{"compound": "Ba₂ZrTiO₆", "space_group": "P4/mmm, tetragonal", "system": "[001] axis strained uniaxially by -1%", "method": "DFT (PBEsol)", "remark": "doubtful", "mean electron effective mass [m_e]": 0.66}
{"compound": "MgCd₃S₄", "space_group": "R3m, rhombohedral", "system": "[0001] axis strained uniaxially by +0.8%", "method": "DFT (PBEsol)", "remark": "doubtful: the differences between the cells may be largely numerical noise or rounding", "mean electron effective mass [m_e]": 0.15}
{"compound": "Ba₂ZnTeO₆", "space_group": "Fm3̄m, cubic", "system": "under biaxial strain of +2% in the (001) plane", "method": "DFT (PBEsol)", "mean electron effective mass [m_e]": 0.20}
{"compound": "Al₂Ga₂P₃As", "space_group": "Pm, monoclinic", "system": "under 2 GPa", "method": "DFT (PBE)", "remark": "doubtful", "mean electron effective mass [m_e]": 0.26}
{"compound": "SnSiO₄", "space_group": "Cmmm, orthorhombic", "method": "DFT (PBE)", "mean electron effective mass [m_e]": 0.27}
{"compound": "W₂Mo₂S₃Se₅", "space_group": "P3m1, trigonal", "system": "-3% biaxial (0001) strain at constant perpendicular cell length", "method": "GFN1-xTB (tight binding)", "mean electron effective mass [m_e]": 0.78}
{"compound": "Cd₇S₃Se₂Te₂", "space_group": "Imm2, orthorhombic", "system": "under biaxial strain of +1% in the (010) plane", "method": "DFT (PBE)", "mean electron effective mass [m_e]": 0.06}
{"compound": "SrGeTi2O6", "space_group": "P4mm", "method": "r2SCAN meta-GGA", "remark": "doubtful", "mean electron effective mass [m_e]": 1.06}